optB86b-vdW predicts that ZrS2 under ZrSSe (S-Zr-Se from the bottom), AbC BaC-stacked bilayer (sites lettered from the bottom, anions in capitals, strained to a common lattice) (remark: not checked against measurements; sensitive to the choice of valence shells) has a stacking energy ΔE_stack relative to the AbC AcB registry of -1.08 meV per unit cell and an interlayer spacing d (between the facing atomic planes) of 2.993 Å.
r2SCAN+rVV10 predicts that an antiparallel bilayer of CdCl2 on ZrSe2 with its upper layer shifted 5/6 of the cell's long diagonal from AbC CbA stacking (sites lettered from the bottom, anions in capitals, strained to a common lattice, AbC AcB is at 1/3) (remark: not checked against measurements) has a stacking energy ΔE_stack relative to the AbC AcB registry of 44.15 meV per unit cell, an interlayer spacing d (between the facing atomic planes) of 3.460 Å and a dipole potential step (upper vacuum relative to lower vacuum) of 68.4 mV.
r2SCAN+rVV10 gives a bilayer of HfSSe (Se-Hf-S from the bottom) on HfSSe (S-Hf-Se from the bottom) with its upper layer shifted 5/12 of the cell's long diagonal from AbC CbA stacking (sites lettered from the bottom, anions in capitals, AbC AcB is at 1/3) (remark: not checked against measurements) a stacking energy ΔE_stack relative to the AbC AcB registry of 7.32 meV per unit cell, an interlayer spacing d (between the facing atomic planes) of 3.256 Å and a dipole potential step (upper vacuum relative to lower vacuum) of 43.5 mV.
r2SCAN+rVV10 predicts that an antiparallel bilayer of CdI2-type ZnBr2 on SnS2 with its upper layer shifted 7/12 of the cell's long diagonal from AbC CbA stacking (sites lettered from the bottom, anions in capitals, strained to a common lattice, AbC AcB is at 1/3) (remark: not checked against measurements) has a stacking energy ΔE_stack relative to the AbC AcB registry of 7.72 meV per unit cell, an interlayer spacing d (between the facing atomic planes) of 3.269 Å and a dipole potential step (upper vacuum relative to lower vacuum) of 83.9 mV.
r2SCAN+rVV10 gives a MgI2 bilayer in antiparallel orientation, upper layer shifted by 5/12 of the long diagonal of the cell from the AbC CbA stacking (sites lettered from the bottom, anions in capitals, AbC AcB is at 1/3) (remark: not checked against measurements) a stacking energy ΔE_stack relative to the AbC AcB registry of 7.75 meV per unit cell, an interlayer spacing d (between the facing atomic planes) of 3.669 Å and a dipole potential step (upper vacuum relative to lower vacuum) of 2.6 mV.
optB86b-vdW gives a bilayer of SnSSe (S-Sn-Se from the bottom) midway between AbC AcB and AbC BaC stacking (sites lettered from the bottom, anions in capitals) (remark: not checked against measurements; sensitive to the choice of valence shells) a stacking energy ΔE_stack relative to the AbC AcB registry of 16.45 meV per unit cell and an interlayer spacing d (between the facing atomic planes) of 3.092 Å.
HSE06-D3(BJ) on r2SCAN+rVV10 geometries gives a bilayer of HfSSe (S-Hf-Se from the bottom) on HfS2 in AbC BaC stacking (sites lettered from the bottom, anions in capitals, strained to a common lattice) (remark: not checked against measurements; sensitive to the layer spacing, which this method didn't relax) a stacking energy ΔE_stack relative to the AbC AcB registry of -1.20 meV per unit cell.